Calculated properties

r2SCAN molecular dynamics gives the recoil ejection of HfF from the surface of a-HfO₂ dosed with 0.8 HF per nm², starting from the bare surface (27.29 eV kick of the HfF group as a whole away from the surface along its normal, attached through 5 Hf-O bonds, Hf 2.00 Å below the topmost atom, 1.19 nm² cell at 0 K, one trajectory, fragment = kicked atoms with any co-departing ligands, minus dropped ones) (remark: a learned potential made the glass) a rise of the departing fragment (at 91.3 fs) of 3.51 Å, a rise of the departing fragment (at 110.8 fs) of 4.04 Å, a rise of the departing fragment (at 128.8 fs) of 4.51 Å, a rise of the departing fragment (at 149.8 fs) of 5.02 Å, a rise of the departing fragment (at 170.8 fs) of 5.51 Å and a rise of the departing fragment (at 194.8 fs) of 6.01 Å.
DFT-PBEsol gives Zr solute substituting for Ta at the screw dislocation with Burgers vector 1/2⟨111⟩ in tantalum (Ta) [#229] (dislocation with b = 1/2⟨111⟩ lying along ⟨111⟩, defect–image distance 8.5 Å along the line) a distance from Zr to its nearest atom (at the core) of 2.83 Å, a Löwdin charge of Zr (at the core) of -0.05 e, a distance of its best site from the core's centre of 1.4 Å and an excess Voronoi volume of its best site in the clean core of 2.5 %.
HISS predicts that a vacancy of Sc in cubic Sc2O3 [Ia-3] (on the Sc site with 6 O neighbours at a mean 2.12 Å, net spin 0 μB at charge +1 and 1 μB at charge 0) (remark: the spin is unsure; may be a broken-symmetry spin state; this method missed its lab check) has a transition level above valence band (+1/0) of 1.49 eV and a transition level below conduction band (+1/0) of 5.16 eV.
HSE06 (partly with r2SCAN force constants) + T-matrix and Boltzmann transport gives the C_O defect in alpha-alumina [#167] (charge q = 0, 2S = 2, direction-averaged) (remark: the same calculation in r2SCAN missed its lab check; leaves out scattering by the defect's spin or reorientation) a lattice thermal conductivity at 300 K (1e17 defects/cm³) of 37.3 W/(m K), a lattice thermal conductivity at 300 K (1e18 defects/cm³) of 37.3 W/(m K), a lattice thermal conductivity at 300 K (1e19 defects/cm³) of 37.1 W/(m K), a lattice thermal conductivity at 300 K (1e20 defects/cm³) of 35.1 W/(m K) and a lattice thermal conductivity at 300 K (1e21 defects/cm³) of 26.2 W/(m K).
DFT (r2SCAN) predicts that an O atom (bonded to 2 Ga and 1 Zn; 2.68 Å from the defect) at an O vacancy holding one H (charge +1; as H on metal; the missing O was bonded to 2 Ga and 1 Zn; nearest metals Ga at 1.7 Å, Zn at 2.0 Å, Ga at 2.5 Å, Ga at 2.8 Å and Ga at 3.2 Å) in amorphous Ga-Zn oxide (Ga:Zn = 5:1) (remark: such values missed their lab check; a learned potential made the glass) has a quadrupole coupling C_Q of ¹⁷O of 5.68 MHz and a field-gradient asymmetry η of 0.55.
RPBE ΔSCF on r2SCAN+rVV10 geometries gives a C atom (bonded to 3 H and N; one of 6 alike) of intact adsorbed HfCp(NMe2)3 on clean NiSi(010) (Pnma setting, b the shortest axis) (coverage = 0.44/nm2) (remark: its lab check passed, but had no case like this; the thin slab distorts; the surface is metastable, as it has a lower form) a core-level C 1s binding energy (from the Fermi level, calibrated to one measured line) of 285.77 eV.
r2SCAN+rVV10 gives Hf₀.₅Zr₀.₅O₂:Eu (Pca2₁, 12.5% cation-site substitution, 3.12% of O sites vacant for charge balance) (unstressed, one Hf₁₄Zr₁₄Eu₄O₆₂ special quasi-random structure, single-domain, long axis labelled 1, positive 3 along the polarization relative to the fluorite parent phase) (remark: not checked against measurements) an elastic constant C44 of 75 GPa, an elastic constant C55 of 61 GPa and an elastic constant C66 of 98 GPa.
HSE06 on r2SCAN geometries gives interstitial Li at the As core of the perfect 60° dislocation in GaAs [F-43m] (Burgers vector 1/2⟨110⟩, line along ⟨110⟩, glide plane (111), core structure: glide set, with a 5/7 ring and a single period, one defect per 16.0 Å of line) (remark: the same calculation in r2SCAN missed its lab check in Si; includes the potential of a charged line, which depends on the cell) a binding energy to the dislocation (positive if they attract, Fermi level 0.17 eV above the valence band) of 0.65 eV and a binding energy to the dislocation (positive if they attract, Fermi level 1.08 eV above the valence band) of 0.65 eV.